First-principles data

crystal  space group  system  method  remark  result
rutile GeO2  P4_2/mnm  substitutional gold impurity at the germanium site, charge -1, spin 1, about D2h symmetry, nucleus: Ge with 6 O at 1.82 to 1.94 Å, 2.92 Å from the atom with the most spin, mean of 2 alike  PBEsol on HSE06 geometries  -  nuclear quadrupole coupling constant C_Q of ⁷³Ge -27.8 MHz; ∫(ρ↑ − ρ↓) dV over the atom's Voronoi cell 0.001 electrons
α-quartz SiO2  -  defect pair of a substitutional hafnium impurity at the silicon site and a substitutional germanium impurity at the silicon site, charge -1, spin 1/2, about C1 symmetry, nucleus: Ge with 4 O at 1.79 to 1.96 Å, part of the defect and with the most spin  HSE  a lower, rearranged state exists  nuclear quadrupole coupling constant C_Q of ⁷³Ge 41.5 MHz; η_Q 0.46; ∫(ρ↑ − ρ↓) dV over the atom's Voronoi cell 0.537 electrons; s-orbital spin population in the atom's PAW sphere 0.218 electrons; integrated p spin density inside the atomic PAW sphere 0.142 electrons; d-orbital spin population in the atom's PAW sphere 0.011 electrons
cubic Y2O3  -  defect pair of a native oxygen interstitial and a substitutional germanium impurity at the yttrium site, charge 0, spin 1/2, on the Y site with 6 O at a mean 2.28 Å, about C1 symmetry, nucleus: Ge with 4 O at 1.75 to 1.81 Å, part of the defect, 3.83 Å from the atom with the most spin  DD-PBE0 on HSE06 geometries  this charge is never the stable one  nuclear quadrupole coupling constant C_Q of ⁷³Ge 31.7 MHz; ∫(ρ↑ − ρ↓) dV over the atom's Voronoi cell 0.010 electrons
wurtzite AlN  P6_3mc  defect pair of a substitutional hafnium impurity at the aluminum site and a substitutional germanium impurity at the aluminum site, charge +1, spin 1/2, about C1 symmetry, nucleus: Ge with 4 N at 1.91 to 1.94 Å, part of the defect and with the most spin  HSE  this charge is never the stable one  nuclear quadrupole coupling constant C_Q of ⁷³Ge 19.8 MHz; η_Q 0.41; ∫(ρ↑ − ρ↓) dV over the atom's Voronoi cell 0.229 electrons; s-orbital spin population in the atom's PAW sphere 0.033 electrons; integrated p spin density inside the atomic PAW sphere 0.052 electrons; d-orbital spin population in the atom's PAW sphere 0.025 electrons
4H-SiC  P63mc  B on Si's site next to Ge on Si's site, 4H polytype, charge 0, spin 1/2, on the hexagonal site of Si and the hexagonal site of Si, about C1 symmetry, nucleus: Ge with 4 C at 1.96 to 1.98 Å, part of the defect, 3.66 Å from the atom with the most spin  PBEsol on HSE06 geometries  -  nuclear quadrupole coupling constant C_Q of ⁷³Ge -4.61 MHz; ∫(ρ↑ − ρ↓) dV over the atom's Voronoi cell 0.000 electrons
monoclinic ZrO2  P2_1/c  defect pair of a substitutional germanium impurity at the zirconium site and a substitutional aluminum impurity at the zirconium site, charge 0, spin 1/2, about C1 symmetry, nucleus: Ge with 4 O at 1.80 to 1.83 Å, part of the defect, 2.7 Å from the atom with the most spin  PBEsol on HSE06 geometries  a lower, rearranged state exists  nuclear quadrupole coupling constant C_Q of ⁷³Ge -42.7 MHz; ∫(ρ↑ − ρ↓) dV over the atom's Voronoi cell -0.004 electrons
α-Al2O3  -  defect pair of a substitutional magnesium impurity at the aluminum site and a substitutional germanium impurity at the aluminum site, charge +1, spin 1/2, about C1 symmetry, nucleus: Ge with 6 O at 1.86 to 1.95 Å, part of the defect, 4.0 Å from the atom with the most spin  HSE  HSE06, which gave the structure, may spread the hole too far  nuclear quadrupole coupling constant C_Q of ⁷³Ge -6.24 MHz; η_Q 0.43; ∫(ρ↑ − ρ↓) dV over the atom's Voronoi cell 0.000 electrons